crystal & symmetry & theory & result \\
\hline
Rb3Li2ScF9 & P-3m1 & r2SCAN & magnetisation 0.055 T; spin polarisation at Fermi level -100 % \\
Sc₄ZnGeC₂ & P6̄m2 & r2SCAN & magnetisation 0.098 T; spin polarisation at Fermi level -1 % \\
Cr₂FeIr₉ & P4/mmm & r2SCAN & magnetisation 0.41 T; spin polarisation at Fermi level 48 % \\
TiV2Fe3 & P4/mmm & r2SCAN & magnetisation 0.31 T; spin polarisation at Fermi level 15 % \\
K₄U₃MoO₁₂ & I4/mmm & r2SCAN+U & magnetisation 0.15 T \\
Fr₂MoBr₆ & Fm3̄m & r2SCAN+U+rVV10 & magnetisation 0.074 T \\
CaYZnIn & P4mm & r2SCAN & magnetisation 0.024 T; spin polarisation at Fermi level 3 % \\
Na₂GaCrF₈ & Cmmm & r2SCAN+U & magnetisation 0.23 T \\
ScFe2Al4 & I4/mmm & r2SCAN & magnetisation 0.094 T; spin polarisation at Fermi level 36 % \\
A15 V3Ge & Pm-3n & r2SCAN & magnetisation 0.11 T; spin polarisation at Fermi level -33 % \\
SrFeSi₄O₁₀ & P4/ncc & r2SCAN+U & magnetisation 0.21 T \\
ScVCo & Imma & r2SCAN & magnetisation 0.14 T; spin polarisation at Fermi level -1 % \\